DFT results

Si(OEt)4 adsorbed on bare α-Al2O3(0001), coverage 0.73 per nm², intact by r²SCAN+rVV10 -> shortest bond from adsorbate O to surface Al 1.91 Å, largest change in C-O bond length on adsorption 0.076 Å, largest change in Si-O bond length on adsorption 0.054 Å, largest change in C-H bond length on adsorption 0.013 Å
methyl alcohol adsorbed on an uncovered aluminum (111) surface, undissociated, 0.91 molecules/nm² by vdW-DF2 -> shortest bond from adsorbate O to surface Al 2.17 Å
hexafluoroacetylacetone (enol) adsorbed on bare NiAl(110), coverage 1.08 per nm², intact by rev-vdW-DF2 -> shortest bond from adsorbate O to surface Al 1.87 Å